Calculated properties

GGA-PBEsol run on Rb2GeAs2 (Ibam) finished: E_f = -0.39 eV atom⁻¹
r²SCAN run on cubic MgSc3O (Pm-3m), +4.5% shear strain between [110] and [001] finished: lowest zone-center optical phonon frequency (negative if imaginary) = 202.2 cm-1
HSE run on SnGe5Se5Te (P3m1), at 1 GPa finished: unit-cell edge length a = 4.000 angstrom, c = 20.81 angstrom, density = 5.784 g/cm³, mean nearest-neighbour (NN) spacing = 2.701 angstrom, shortest Se–X distance (X in the first shell) = 2.655 angstrom, maximum first-shell Se–neighbour separation r_max = 3.060 angstrom
GGA-PBEsol run on orthorhombic PbAl2SnO6 (Amm2) finished: volume = 11.3 Å3/atom